Simulation summary

According to r2SCAN, In<sub>4</sub>AsP<sub>3</sub> (Amm2) has a band edge's slope at 300 K (conduction edge at a fixed lattice) of -0.11 meV/K, a band edge's zero point shift (conduction edge at a fixed lattice) of -16 meV and a band edge's shift at 300 K (conduction edge at a fixed lattice) of -42 meV.

At the r2SCAN level, chalcopyrite CaGeN<sub>2</sub> shows a static permittivity of 14.7.